Task: estimate the DFT-LDA result for a (0001) slab of Y2O3 in R-3c (film thickness 7.5 Å).
Answer: E_vac − E_VBM 4.57 eV

Q: What does DFT-LDA give for a (110) film of SrTe (about 9 Å thick, with Ba for the outermost Sr)?
A: The E_vac − E_VBM is 3.89 eV.